Simulation summary

crystal, symmetry, system, theory, remark, substitution energy [eV]
MgZnO2, "P3m1, No. 156", "substitutional In on the Zn site (In_{Zn}), 1 in 9", BLYP, doubtful: it includes the strain energy of another functional's geometry, 1.6
Ba2LaSbO6, "R-3, No. 148", "substitutional Mg on the La site (Mg_{La}), 1 in 4", DFT (PBE), doubtful: it includes the strain energy of another functional's geometry, 4.5
alpha-quartz GeO2, P3121, "N substituting for O, 1 in 18", PBE+D3, doubtful: it includes the strain energy of another functional's geometry, 4.0
InGaS3, "R32, No. 155", "substitutional Sn on the In site (Sn_{In}), 1 in 6", DFT (PBEsol), -, 0.8